DFT results

1. amorphous InGaZnO4, O atom (bonded to 1 In and 2 Ga; 3.03 Å from the defect) at interstitial H (charge -1; as a hydroxyl; nearest metals Ga at 2.2 Å, Zn at 2.3 Å, Ga at 2.7 Å, Ga at 2.7 Å and In at 3.0 Å): DFT (r2SCAN) (remark: such values missed their lab check; a learned potential made the glass; metals trap two of the electrons, and in HSE06 such forms are almost never as stable as charge +1) quadrupole coupling C_Q of ¹⁷O 5.09 MHz, field-gradient asymmetry η 0.65